With optB88-vdW on rev-vdW-DF2 geometries, we obtain for an ordered monolayer of the carboxylic acid C12H25NO2 (R-COOH → RCOO* + ½ H2, R = 11-aminoundecyl) on unfunctionalized RuAl(110) (remark: not checked against measurements; r2SCAN+rVV10's magnetism here may be an artefact; a small difference, which magnifies errors) a reaction energy per added molecule (on going from 3.19 to 3.99 per nm², negative if favourable) of -3.5 eV and a reaction energy per added molecule (on going from 3.99 to 5.32 per nm², negative if favourable) of -3.1 eV.

Calculations on an ordered monolayer of the phosphonic acid C10H6F17O3P (R-PO(OH)2 → RPO3* + H2, R = 1H,1H,2H,2H-perfluorodecyl) on unmodified platinum (111) with optB88-vdW on rev-vdW-DF2 geometries (remark: not checked against measurements; a small difference, which magnifies errors) yield a reaction energy per added molecule (on going from 2.50 to 3.00 per nm², negative if favourable) of -1.7 eV and a reaction energy per added molecule (on going from 3.00 to 3.75 per nm², negative if favourable) of -1.1 eV.

Calculations on an ordered monolayer of the phosphonic acid C12H27O3P (R-PO(OH)2 → RPO3H* + H*, R = dodecyl, H* on a surface anion) on bare wurtzite ZnO(101̄0) with optB88-vdW on rev-vdW-DF2 geometries (remark: not checked against measurements; a small difference, which magnifies errors; at one density or more, a proton has passed between the heads, so the equation gives their average form) yield a reaction energy per added molecule (on going from 2.98 to 3.98 per nm², negative if favourable) of -3.6 eV.

Calculations on an ordered monolayer of the alcohol C12H26O (R-OH → RO* + ½ H2, R = dodecyl) on unmodified silver (111) with r2SCAN+rVV10 on rev-vdW-DF2 geometries (remark: not checked against measurements; a small difference, which magnifies errors) yield a reaction energy per added molecule (on going from 3.97 to 4.63 per nm², negative if favourable) of -1.0 eV and a reaction energy per added molecule (on going from 4.63 to 5.56 per nm², negative if favourable) of -0.8 eV.

With rev-vdW-DF2, we obtain for an ordered monolayer of the sulfonic acid C4H10O3S (R-SO3H → RSO3* + ½ H2, R = butyl) on unmodified rhodium (111) (remark: not checked against measurements; a small difference, which magnifies errors) a reaction energy per added molecule (on going from 3.22 to 4.02 per nm², negative if favourable) of -1.3 eV and a reaction energy per added molecule (on going from 4.02 to 4.60 per nm², negative if favourable) of -1.5 eV.

With BEEF-vdW on rev-vdW-DF2 geometries, we obtain for an ordered monolayer of C6H6O (R-OH → RO* + H*, R = phenyl, H* on a surface anion) on bare rutile GeO2(110) (remark: not checked against measurements; sensitive to the slab's thickness; a small difference, which magnifies errors) a reaction energy per added molecule (on going from 2.80 to 3.74 per nm², negative if favourable) of -0.2 eV.

With BEEF-vdW on rev-vdW-DF2 geometries, we obtain for an ordered monolayer of the sulfonic acid C12H26O3S (R-SO3H → RSO3* + H*, R = dodecyl, H* on a surface anion) on clean rutile SnO₂(110) (remark: not checked against measurements; sensitive to the slab's thickness; a small difference, which magnifies errors) a reaction energy per added molecule (on going from 2.33 to 3.11 per nm², negative if favourable) of -2.1 eV.

With r2SCAN+rVV10 on rev-vdW-DF2 geometries, we obtain for an ordered monolayer of the thiol C11H22S (R-SH → RS* + H*, R = undec-10-enyl, H* on a surface anion) on clean rutile TiO₂(110) (remark: not checked against measurements; sensitive to the slab's thickness; a small difference, which magnifies errors; at one density or more, protons moved, so the layer isn't quite the equation's product) a reaction energy per added molecule (on going from 2.61 to 3.49 per nm², negative if favourable) of -1.6 eV.

Calculations on an ordered monolayer of the phosphonic acid C18H39O3P (R-PO(OH)2 → RPO3H* + H*, R = octadecyl, H* on a surface anion) on unfunctionalized GaN(101̄0) with rev-vdW-DF2 (remark: not checked against measurements; a small difference, which magnifies errors; at one density or more, protons moved, so the layer isn't quite the equation's product) yield a reaction energy per added molecule (on going from 2.43 to 3.04 per nm², negative if favourable) of -6.8 eV and a reaction energy per added molecule (on going from 3.04 to 4.06 per nm², negative if favourable) of -3.0 eV.

Calculations on an ordered monolayer of the sulfonic acid C10H5F17O3S (R-SO3H → RSO3* + H*, R = 1H,1H,2H,2H-perfluorodecyl, H* on a surface anion) on bare monoclinic ZrO2(-111) with rev-vdW-DF2 (remark: not checked against measurements; a small difference, which magnifies errors) yield a reaction energy per added molecule (on going from 2.25 to 3.38 per nm², negative if favourable) of -2.7 eV.

Calculations on an ordered monolayer of the carboxylic acid C7HF5O2 (R-COOH → RCOO* + ½ H2, R = pentafluorophenyl) on unmodified copper (100) with r2SCAN+rVV10 on rev-vdW-DF2 geometries (remark: not checked against measurements; a small difference, which magnifies errors) yield a reaction energy per added molecule (on going from 2.63 to 3.16 per nm², negative if favourable) of -1.8 eV and a reaction energy per added molecule (on going from 3.16 to 3.94 per nm², negative if favourable) of -1.7 eV.

With optB88-vdW on rev-vdW-DF2 geometries, we obtain for an ordered monolayer of the silanetriol C6H7F9O3Si (O-H* + R-Si(OH)3 → O-Si(OH)2R* + H2O, R = 1H,1H,2H,2H-perfluorohexyl) on 4H-SiC(0001), with one OH on each top Si atom (remark: not checked against measurements; on the hexagonally stacked one of this polytype's two terraces; the silanes aren't cross-linked; a small difference, which magnifies errors) a reaction energy per added molecule (on going from 2.44 to 3.05 per nm², negative if favourable) of -1.4 eV and a reaction energy per added molecule (on going from 3.05 to 3.49 per nm², negative if favourable) of -1.1 eV.

Calculations on an ordered monolayer of the phosphonic acid C8H19O3P (R-PO(OH)2 → RPO3H* + ½ H2, R = octyl) on bare TiC(100) with BEEF-vdW on rev-vdW-DF2 geometries (remark: not checked against measurements; a small difference, which magnifies errors) yield a reaction energy per added molecule (on going from 3.06 to 3.57 per nm², negative if favourable) of -2.1 eV and a reaction energy per added molecule (on going from 3.57 to 4.29 per nm², negative if favourable) of -1.1 eV.

Calculations on an ordered monolayer of the phosphonic acid C18H39O3P (R-PO(OH)2 → RPO3* + H2, R = octadecyl) on unmodified nickel (111) with r2SCAN+rVV10 on rev-vdW-DF2 geometries (remark: not checked against measurements; a small difference, which magnifies errors) yield a reaction energy per added molecule (on going from 3.21 to 3.85 per nm², negative if favourable) of -0.2 eV and a reaction energy per added molecule (on going from 3.85 to 4.81 per nm², negative if favourable) of -4.8 eV.

With r2SCAN+rVV10 on rev-vdW-DF2 geometries, we obtain for an ordered monolayer of the amine C6H7N (R-NH2 → RNH2*, R = phenyl) on unmodified palladium (111) (remark: not checked against measurements; r2SCAN+rVV10's magnetism here may be an artefact; a small difference, which magnifies errors; at one density or more, not every molecule is bonded to the surface; at one density or more, without spin, though the layer may be magnetic) a reaction energy per added molecule (on going from 4.36 to 5.09 per nm², negative if favourable) of -0.5 eV.

Calculations on an ordered monolayer of the carboxylic acid C13H26O2 (R-COOH → RCOO* + ½ H2, R = dodecyl) on bare CoSi2(111), ending in a Si-Co-Si trilayer with BEEF-vdW on rev-vdW-DF2 geometries (remark: not checked against measurements; a small difference, which magnifies errors; at one density or more, includes a rearrangement of the surface) yield a reaction energy per added molecule (on going from 4.10 to 5.47 per nm², negative if favourable) of 3.8 eV.

With optB88-vdW on rev-vdW-DF2 geometries, we obtain for an ordered monolayer of the thiol C11H22S (R-SH → RS* + ½ H2, R = undec-10-enyl) on unmodified cobalt (0001) (remark: not checked against measurements; a small difference, which magnifies errors) a reaction energy per added molecule (on going from 3.81 to 4.76 per nm², negative if favourable) of -2.9 eV and a reaction energy per added molecule (on going from 4.76 to 5.44 per nm², negative if favourable) of -2.8 eV.

Calculations on an ordered monolayer of the thiol C4H10S (R-SH → RS* + ½ H2, R = butyl) on unmodified titanium (0001) with rev-vdW-DF2 (remark: not checked against measurements; r2SCAN+rVV10's magnetism here may be an artefact; a small difference, which magnifies errors; at one density or more, without spin, though the layer may be magnetic) yield a reaction energy per added molecule (on going from 3.85 to 4.49 per nm², negative if favourable) of -1.9 eV and a reaction energy per added molecule (on going from 4.49 to 5.39 per nm², negative if favourable) of -3.5 eV.

With r2SCAN+rVV10 on rev-vdW-DF2 geometries, we obtain for an ordered monolayer of the carboxylic acid C8H8O2 (R-COOH → RCOO* + H*, R = benzyl, H* on a surface anion) on bare monoclinic HfO2(001) (remark: not checked against measurements; the surface may rebuild to a lower form; a small difference, which magnifies errors; at one density or more, includes a rearrangement of the surface) a reaction energy per added molecule (on going from 2.53 to 3.79 per nm², negative if favourable) of -2.5 eV.

Calculations on an ordered monolayer of the amine C4H11N (R-NH2 → RNH2*, R = butyl) on unmodified aluminum (111) with BEEF-vdW on rev-vdW-DF2 geometries (remark: not checked against measurements; a thicker slab binds a little more weakly; a small difference, which magnifies errors) yield a reaction energy per added molecule (on going from 3.63 to 4.15 per nm², negative if favourable) of -0.4 eV and a reaction energy per added molecule (on going from 4.15 to 4.84 per nm², negative if favourable) of -0.2 eV.

With optB88-vdW on rev-vdW-DF2 geometries, we obtain for an ordered monolayer of the thiol C11H22S (R-SH → RS* + ½ H2, R = undec-10-enyl) on unmodified iridium (111) (remark: not checked against measurements; a thicker slab probably binds a little more strongly; a small difference, which magnifies errors) a reaction energy per added molecule (on going from 3.93 to 4.49 per nm², negative if favourable) of -2.5 eV and a reaction energy per added molecule (on going from 4.49 to 5.24 per nm², negative if favourable) of -1.4 eV.

Calculations on an ordered monolayer of the carboxylic acid C19H38O2 (R-COOH → RCOO* + ½ H2, R = octadecyl) on pristine tetragonal W₂N (001), isostructural with β-Mo₂N with BEEF-vdW on rev-vdW-DF2 geometries (remark: not checked against measurements; the uncoated surface has a lower, rebuilt form; a small difference, which magnifies errors) yield a reaction energy per added molecule (on going from 3.64 to 5.46 per nm², negative if favourable) of -2.8 eV.

Calculations on an ordered monolayer of the carboxylic acid C8H8O2 (R-COOH → RCOO* + ½ H2, R = benzyl) on bare W(110) with optB88-vdW on rev-vdW-DF2 geometries (remark: not checked against measurements; a small difference, which magnifies errors) yield a reaction energy per added molecule (on going from 3.54 to 4.04 per nm², negative if favourable) of -2.4 eV.

With BEEF-vdW on rev-vdW-DF2 geometries, we obtain for an ordered monolayer of the thiol C10H5F17S (R-SH → RS* + H*, R = 1H,1H,2H,2H-perfluorodecyl, H* on a surface anion) on bare MgO(100) (remark: not checked against measurements; a small difference, which magnifies errors; at one density or more, protons moved, so the layer isn't quite the equation's product) a reaction energy per added molecule (on going from 2.84 to 3.25 per nm², negative if favourable) of -1.1 eV and a reaction energy per added molecule (on going from 3.25 to 3.79 per nm², negative if favourable) of -2.0 eV.

Calculations on an ordered monolayer of the alcohol C8H18O (R-OH → RO* + ½ H2, R = octyl) on unfunctionalized NiAl(110) with rev-vdW-DF2 (remark: not checked against measurements; a small difference, which magnifies errors) yield a reaction energy per added molecule (on going from 3.46 to 4.33 per nm², negative if favourable) of -1.9 eV.

With optB88-vdW on rev-vdW-DF2 geometries, we obtain for an ordered monolayer of the amine C10H6F17N (R-NH2 → RNH2*, R = 1H,1H,2H,2H-perfluorodecyl) on unfunctionalized TiN(100) (remark: not checked against measurements; a small difference, which magnifies errors) a reaction energy per added molecule (on going from 2.80 to 3.20 per nm², negative if favourable) of -2.4 eV and a reaction energy per added molecule (on going from 3.20 to 3.74 per nm², negative if favourable) of -1.7 eV.

Calculations on an ordered monolayer of the amine C4H11N (R-NH2 → RNH2*, R = butyl) on unmodified niobium (110) with optB88-vdW on rev-vdW-DF2 geometries (remark: not checked against measurements; a small difference, which magnifies errors) yield a reaction energy per added molecule (on going from 3.72 to 4.34 per nm², negative if favourable) of -1.3 eV and a reaction energy per added molecule (on going from 4.34 to 5.21 per nm², negative if favourable) of -0.6 eV.

Calculations on an ordered monolayer of the phosphonic acid C11H25O4P (R-PO(OH)2 → RPO3H* + H*, R = 11-hydroxyundecyl, H* on a surface anion) on unfunctionalized AlN(101̄0) with rev-vdW-DF2 (remark: not checked against measurements; a small difference, which magnifies errors; at one density or more, protons moved, so the layer isn't quite the equation's product; at one density or more, the molecules pull a cation off the surface, and may etch it) yield a reaction energy per added molecule (on going from 3.24 to 4.32 per nm², negative if favourable) of -3.8 eV.

With r2SCAN+rVV10 on rev-vdW-DF2 geometries, we obtain for an ordered monolayer of the sulfonic acid C6H6O3S (R-SO3H → RSO3* + ½ H2, R = phenyl) on unmodified ruthenium (0001) (remark: not checked against measurements; a small difference, which magnifies errors) a reaction energy per added molecule (on going from 3.17 to 3.97 per nm², negative if favourable) of -3.0 eV and a reaction energy per added molecule (on going from 3.97 to 4.54 per nm², negative if favourable) of -3.0 eV.

Calculations on an ordered monolayer of the thiol C12H26S (R-SH → RS* + H*, R = dodecyl, H* on a surface anion) on bare β-Ga2O3(010) with optB88-vdW on rev-vdW-DF2 geometries (remark: not checked against measurements; the uncoated surface has a lower, rebuilt form; a small difference, which magnifies errors; at one density or more, includes a rearrangement of the surface) yield a reaction energy per added molecule (on going from 2.91 to 4.37 per nm², negative if favourable) of -2.8 eV.

With r2SCAN+rVV10 on rev-vdW-DF2 geometries, we obtain for an ordered monolayer of the phosphonic acid C4H11O3P (R-PO(OH)2 → RPO3* + H2, R = butyl) on unmodified tantalum (110) (remark: not checked against measurements; a small difference, which magnifies errors) a reaction energy per added molecule (on going from 3.72 to 4.35 per nm², negative if favourable) of -2.3 eV and a reaction energy per added molecule (on going from 4.35 to 5.21 per nm², negative if favourable) of -3.2 eV.

With optB88-vdW on rev-vdW-DF2 geometries, we obtain for an ordered monolayer of the thiol C4H10S (R-SH → RS* + H*, R = butyl, H* on a surface anion) on adsorbate-free hexagonal-phase La₂O₃(0001) (remark: not checked against measurements; a small difference, which magnifies errors; at one density or more, includes a rearrangement of the surface) a reaction energy per added molecule (on going from 2.99 to 3.74 per nm², negative if favourable) of -2.8 eV and a reaction energy per added molecule (on going from 3.74 to 4.99 per nm², negative if favourable) of 0.2 eV.